Calculated properties

At the DFT (r2SCAN) level, Pd5TlSe (space group #123) shows a plasma energy in r2SCAN of 3.45 eV, a resistivity at 300 K of a square wire 8 nm wide in r2SCAN of 42.9 μΩ cm, a phonon-limited resistivity at 77 K by Ziman's formula of 5.81 μΩ cm, a rise of the phonon-limited resistivity with temperature at 300 K in r2SCAN of 0.35 % per K, a Drude lifetime of the electrons at 300 K in r2SCAN of 13.5 fs and a ratio of the highest to the lowest resistivity by direction in r2SCAN of 1.36.
According to r²SCAN+rVV10, magnesium potassium phosphate (space group #33) (remark: without LO-TO splitting) has a top optical phonon of 1143 cm⁻¹.
At the DFT (r2SCAN) level, Pb2In2IBr5 (space group P1) shows a calculated band gap of 2.53 eV.
According to DFT (r2SCAN), SbAsO4 (space group #11) has an electron mass in the lightest direction of 0.52 mₑ, an electron mass in the heaviest direction of 2.63 mₑ, a density-of-states mass of the electrons of 2.98 mₑ, an electrons' distance to the next band at their edge of 0.03 eV, an electrons' least distance to the next band, among the states near their edge of 0.00 eV and a distance from the electrons' edge to the other spin's of 0.00 eV.
At the DFT (r2SCAN) level, FeRh3 (space group Pm-3m) shows a volume of 13.5 Å³ per atom.
According to DFT (r2SCAN), K2Au3In (space group #51) has a net moment of 0.00 μB per atom.
According to r²SCAN+rVV10, CuTeI (space group #14) has an energy of formation of -0.14 eV per atom.
At the r²SCAN+D4 level, iodine dioxide fluoride (space group #19) shows an energy of formation of -0.72 eV per atom.
At the DFT (r2SCAN) level, GaSiP (space group #156) shows an energy of formation of -0.32 eV per atom.
According to PBEsol with the coupling to phonons, Lu2RuZn (space group #225) has a Sommerfeld coefficient γ of 7.54 mJ/(mol K²).
At the DFT (r2SCAN) level, LiSn3 (space group I4/mmm) shows a phonon-limited resistivity at 300 K along the best direction of 31.47 μΩ cm.
At the r²SCAN+rVV10 level, Ca3HgO4 (space group #12) shows a volume of 14.7 Å³ per atom.
At the r²SCAN, from the optical spectrum level, CaMgAl (space group #74) shows a plasma energy of the free electrons of 5.26 eV.
According to r²SCAN with spin-orbit coupling, BaIn2Te4 (space group Cccm) has a spin splitting at the valence edge in r2SCAN of 0.000 meV, a Rashba coefficient of the valence edge in r2SCAN of 0.00 eV Å, a spin splitting at the conduction edge in r2SCAN of 0.000 meV, a Rashba coefficient of the conduction edge in r2SCAN of 0.00 eV Å and a valley splitting of the valence edge in r2SCAN of 0.000 meV.
At the r²SCAN+rVV10 level, CuPO2F2 (space group #12) shows a volume of 14.3 Å³ per atom.
At the r²SCAN+rVV10 level, bismuth telluride chloride (space group #62) shows a volume of 32.7 Å³ per atom.
At the DFT (r2SCAN) level, K3ScV2O8 (space group P-3m1) shows a density of 3.06 g/cm³, an energy above competing phases of -32 meV/atom and a cohesive energy of 5.55 eV/atom.
At the DFT (r2SCAN) level, Li2NiRu3Si2 (space group #166) shows a calculated band gap of 0.00 eV.
According to hybrid DFT (HSE06), Cs2RhTlH6 (space group #225) has a volume of 17.1 Å³ per atom.
At the DFT (r2SCAN) level, Zr3CdAl (space group #65) shows a volume of 20.9 Å³ per atom.
According to hybrid DFT (HSE06), WMo2O9 (space group #38) has a calculated band gap of 0.00 eV.
According to PBEsol, harmonic, half-Heusler TiPtGe (space group #216) (element: Ge) has a root-mean-square displacement of Ge along one axis at 298 K by PBEsol of 0.069 Å.
At the rev-vdW-DF2 level, SrCdTlH (space group #129) shows an energy of formation of -0.34 eV per atom.
At the DFT-PBEsol level, Sn4P3S (space group Pm-3m) shows a bulk modulus of 77 GPa.